Calculated properties

* ordered FrCl0.25Br0.75 (space group Pm-3m, cubic): HSE06 calculated largest energy gap near the Fermi level 5.009 eV, calculated E_gap (HOMO-LUMO) 5.009 eV
* TiGe(001) (space group Cmcm, orthorhombic), 12.8 Å film: PBEsol E_surf 1.67 J m⁻²